| compound | case | functional | remark | Ni 2p3/2 core-level binding energy relative to E_F (calibrated against one experimental peak) [eV] |
|---|---|---|---|---|
| clean NiSi(010) slab (Miller indices referred to the Pnma cell with b shortest) | surface Ni atom (bonded to 4 Si, and to C and Co of the adsorbate; 0.1 Å above the adsorbate-free surface's top heavy atom) beside intact adsorbed CoCp(CO)2, adsorbed at a surface density of 0.89 × 10¹⁴ per cm² | r²SCAN ΔSCF on r²SCAN+rVV10 geometries | its lab check passed, but had no case like this; the thin slab distorts; the surface is metastable, as it has a lower form; partly dissociated, with a bond stretched by over 18%; its calibration, in a metal, may not carry over | 853.05 |
| pristine nickel (111) substrate | surface Ni atom (bonded to 9 Ni, and to N of the adsorbate; 0.1 Å above the adsorbate-free surface's top heavy atom; one of 4 alike) beside the adsorbed product of the step N2H4 → NH2* + NH2* (N2H4 dissociates at its N-N bond), adsorbed at a surface density of 1.20 × 10¹⁴ per cm² | RPBE ΔSCF on r²SCAN+rVV10 geometries | its calibration, in a metal, may not carry over; the product may have lower forms; about the mean of a spin-split line | 852.17 |